{"compound": "Pt", "space_group": "Fm-3m", "system": "He–vacancy complex, p(He) = 1 bar, vacancies in thermal equilibrium, compound formation neglected", "method": "r2SCAN+rVV10 on rescaled r2SCAN geometries", "remark": "not checked against measurements; run without spin, though r2SCAN would give the crystal moments", "log10 of the helium solubility (atoms per host atom) at 100 °C": -32.5, "log10 of the helium solubility (atoms per host atom) at 400 °C": -20.8, "log10 of the helium solubility (atoms per host atom) at 800 °C": -15.3}
{"compound": "RhAl", "space_group": "Pm-3m", "system": "He interstitial defect, p(He) = 1 bar, compound formation neglected", "method": "r2SCAN+rVV10 on rescaled r2SCAN geometries", "remark": "not checked against measurements", "log10 of the helium solubility (atoms per host atom) at 100 °C": -81.8, "log10 of the helium solubility (atoms per host atom) at 400 °C": -47.7, "log10 of the helium solubility (atoms per host atom) at 800 °C": -31.9}